crystal, symmetry, method, calculated energy gap [eV]
Ti5Ru6W, Cmmm, hybrid DFT (HSE06), 0.0
ordered Hg0.6Cd0.4Te, R-3m, DFT (r2SCAN), 0.0